TaW2MoS8 (Pmm2) (+2.4% uniaxial strain along [100]) was studied in DFT-PBEsol, where its electronic DOS in a window of about ±0.4 eV centered on the Fermi energy equals 0.215 states/eV per atom. Ag2Nb3S6Te (Amm2) was studied in rSCAN, where its electronic DOS in a window of about ±0.4 eV centered on the Fermi energy equals 0.360 states/eV per atom. Nb2S3Te (Pmn21) was studied in PBE+D3(BJ), where its electronic DOS in a window of about ±0.4 eV centered on the Fermi energy equals 0.661 states/eV per atom, its polycrystalline shear modulus in the Voigt-Reuss-Hill approximation equals 22.41 GPa, its E_VRH equals 58.00 GPa and its Hill-averaged Poisson ratio equals 0.294. orthorhombic Ti2MoHfO8 (C222) was studied in TPSS (remark: doubtful: the average over energy may be far from the value at the Fermi level itself, and can even change the other way), where its electronic DOS in a window of about ±0.4 eV centered on the Fermi energy equals 0.336 states/eV per atom and its spin polarization near E_F equals 80.32 %. orthorhombic Mo3NbS8 (Imm2) (-0.8% uniaxial strain along [100]) was studied in DFT (LDA) (remark: doubtful), where its electronic DOS in a window of about ±0.4 eV centered on the Fermi energy equals 0.241 states/eV per atom. Within PBE+D3(BJ), Ti3VS8 (P2/m) (on the lattice of Hf3VS8) is found to have an electronic DOS in a window of about ±0.4 eV centered on the Fermi energy of 0.410 states/eV per atom, a spin polarization near E_F of 55.08 % and a max. atomic spin moment m_s of 1.083 μ_B. monoclinic TaFeO2Te2 (P2/m) was studied in LAK, where its electronic DOS in a window of about ±0.4 eV centered on the Fermi energy equals 0.451 states/eV per atom and its max. atomic spin moment m_s equals 3.201 μ_B. Within GFN1-xTB (tight binding), orthorhombic SiC (carborundum) (Pmm2) (+4.5% biaxial strain in the (100) plane) (remark: doubtful: it relaxed to a cell whose proportions differ from the given one's by over 8%) is found to have an electronic DOS in a window of about ±0.4 eV centered on the Fermi energy of 0.327 states/eV per atom, a total energy per atom referenced to zero strain of 37.30 meV atom⁻¹ and an average in-plane stress (tensile positive) of 9.265 GPa. cubic AlV4Te8 (F-43m) was studied in WC (remark: doubtful), where its electronic DOS in a window of about ±0.4 eV centered on the Fermi energy equals 0.473 states/eV per atom and its spin polarization near E_F equals 48.59 %. Within GFN1-xTB (tight binding), cubic Ti4CuLiS8 (F-43m) (+2% uniaxial strain along [111]) is found to have an electronic DOS in a window of about ±0.4 eV centered on the Fermi energy of 0.925 states/eV per atom, a total energy per atom referenced to zero strain of 1.931 meV atom⁻¹ and a σ (uniaxial, tension positive) of 1.715 GPa. Within DFT-PBEsol, trigonal CoIrRu (P3m1) (-1% uniaxial strain along [11-20]) is found to have an electronic DOS in a window of about ±0.4 eV centered on the Fermi energy of 1.196 states/eV per atom, a max. atomic spin moment m_s of 1.324 μ_B, a total energy per atom referenced to zero strain of 2.154 meV atom⁻¹ and a σ (uniaxial, tension positive) of -5.486 GPa. WSeTe (Pm) was studied in DFT-PBE, where its electronic DOS in a window of about ±0.4 eV centered on the Fermi energy equals 0.297 states/eV per atom. orthorhombic Ni4B3 (Pnma) (-1.6% biaxial strain in the (010) plane) was studied in DFT-PBEsol, where its electronic DOS in a window of about ±0.4 eV centered on the Fermi energy equals 0.343 states/eV per atom, its total energy per atom referenced to zero strain equals 4.620 meV atom⁻¹ and its average in-plane stress (tensile positive) equals -5.717 GPa. Within DFT-PBEsol, rhombohedral Mn3ZnMgLiO8 (R3m) (-0.75% biaxial strain in the (0001) plane) is found to have an electronic DOS in a window of about ±0.4 eV centered on the Fermi energy of 0.224 states/eV per atom, a spin polarization near E_F of -84.82 %, a max. atomic spin moment m_s of 2.189 μ_B, a total energy per atom referenced to zero strain of 1.307 meV atom⁻¹ and an average in-plane stress (tensile positive) of -2.474 GPa. Within LAK, Ta3VC4 (C2/m) (R-3m order) is found to have an electronic DOS in a window of about ±0.4 eV centered on the Fermi energy of 0.355 states/eV per atom. Within DFT-PBEsol, Fe2Co6NiSi3 (I4/mmm) (-1% uniaxial strain along [100]) is found to have an electronic DOS in a window of about ±0.4 eV centered on the Fermi energy of 0.900 states/eV per atom, a spin polarization near E_F of -46.31 %, a max. atomic spin moment m_s of 2.695 μ_B, a total energy per atom referenced to zero strain of 0.742 meV atom⁻¹ and a σ (uniaxial, tension positive) of -1.927 GPa. Within DFT-r2SCAN, TaNbC2 (Cm) (+1% uniaxial strain along [001]) is found to have an electronic DOS in a window of about ±0.4 eV centered on the Fermi energy of 0.321 states/eV per atom. Within DFT-PBE, Sb2GaP2As (Cm) (on the lattice of In2GaP2As) is found to have an electronic DOS in a window of about ±0.4 eV centered on the Fermi energy of 0.361 states/eV per atom. Within DFT-r2SCAN, Nb2AsP (Cm) is found to have an electronic DOS in a window of about ±0.4 eV centered on the Fermi energy of 0.245 states/eV per atom. Within vdW-DF-cx, orthorhombic MoTa2Se8 (Cmmm) is found to have an electronic DOS in a window of about ±0.4 eV centered on the Fermi energy of 0.580 states/eV per atom. Within DFT-PBEsol, RuW2NbO8 (Cmmm) (+1.5% uniaxial strain along [001]) (remark: doubtful) is found to have an electronic DOS in a window of about ±0.4 eV centered on the Fermi energy of 0.325 states/eV per atom. Within DFT (LDA), BaCuF4 (Cmc21) (-2% uniaxial strain along [001]) (remark: doubtful) is found to have an electronic DOS in a window of about ±0.4 eV centered on the Fermi energy of 0.299 states/eV per atom, a total energy per atom referenced to zero strain of 1.403 meV atom⁻¹ and a σ (uniaxial, tension positive) of -1.919 GPa. monoclinic ordered TiSi0.625Ge0.375 (P2/m) (+3% uniaxial strain along [001]) was studied in vdW-DF-cx, where its electronic DOS in a window of about ±0.4 eV centered on the Fermi energy equals 0.559 states/eV per atom. Within DFT (LDA), cubic Ti2C (dititanium carbide) (Fd-3m) is found to have an electronic DOS in a window of about ±0.4 eV centered on the Fermi energy of 0.509 states/eV per atom. Within DFT (LDA), Mn5Si3 (P63/mcm) (+1% uniaxial strain along [11-20]) is found to have an electronic DOS in a window of about ±0.4 eV centered on the Fermi energy of 1.115 states/eV per atom, a total energy per atom referenced to zero strain of 1.290 meV atom⁻¹ and a σ (uniaxial, tension positive) of 4.137 GPa. Within revTPSS, σ-AlTa2 (P42/mnm) (at 2.5 GPa) is found to have an electronic DOS in a window of about ±0.4 eV centered on the Fermi energy of 0.619 states/eV per atom. Ti2LiO4 spinel (+3% biaxial strain in the (001) plane) was studied in DFT-PBEsol, where its electronic DOS in a window of about ±0.4 eV centered on the Fermi energy equals 0.336 states/eV per atom, its total energy per atom referenced to zero strain equals 11.18 meV atom⁻¹ and its average in-plane stress (tensile positive) equals 5.526 GPa. Within DFT-PBEsol, hexagonal V3Ta2Si (P63/mmc) (+4.5% biaxial strain in the (0001) plane) is found to have an electronic DOS in a window of about ±0.4 eV centered on the Fermi energy of 1.069 states/eV per atom. Within DFT (LDA), trigonal ordered W0.125Mo0.875N (P3m1) (+1% biaxial strain in the (0001) plane) is found to have an electronic DOS in a window of about ±0.4 eV centered on the Fermi energy of 0.379 states/eV per atom. Ruddlesden–Popper Co2Sr3O5Cl2 (-0.75% uniaxial strain along [110]) was studied in DFT-r2SCAN, where its electronic DOS in a window of about ±0.4 eV centered on the Fermi energy equals 0.423 states/eV per atom and its spin polarization near E_F equals -58.57 %. monoclinic PdBi (P21/c) was studied in WC, where its electronic DOS in a window of about ±0.4 eV centered on the Fermi energy equals 0.470 states/eV per atom. orthorhombic V2PBr (Amm2) (at 5 GPa) was studied in DFT-r2SCAN, where its electronic DOS in a window of about ±0.4 eV centered on the Fermi energy equals 0.711 states/eV per atom.